Calculated properties

CaPtWO6 (space group P312) / PBEsol (remark: doubtful) / me*: 3.50 m_e
GaAsSiSe (space group P3m1) / LDA (remark: doubtful: the gap is so narrow that the bands may be inverted) / me*: 0.36 m_e
Be4MgSe4Te (space group Imm2) / PBEsol / me*: 0.41 m_e
Cd5SeTe4 (space group R3m) / PBEsol / me*: 0.05 m_e
K4SnGeSe2Te2 (space group Pm) / BLYP / me*: 0.36 m_e
MgCd2SbClI2 (space group Pm) / HSE06 / me*: 0.24 m_e
Ca2AuO2Br (space group R-3m) / PBEsol / me*: 0.54 m_e
In6P5As (space group C222) / PBEsol / me*: 0.03 m_e
NaFeO6Cl (space group P312) / r2SCAN (remark: doubtful) / me*: 4.38 m_e
BaCaSn2Te4 (space group P2/m) / HSE06 / me*: 0.22 m_e
YSc4GaN6 (space group P-3m1) / r²SCAN-L / me*: 0.32 m_e
KNaLi2Se2 (space group P4mm) / PBEsol / me*: 0.26 m_e
CaHgO2 (space group P63/mmc) / rVV10 / me*: 0.54 m_e
Cu2ZnCl4 (space group I-42m) / PBEsol / me*: 0.32 m_e
KICl (space group Cm) / AM05 / me*: 0.90 m_e
CaGaTaO5 (space group C2/c) / r2SCAN / me*: 0.79 m_e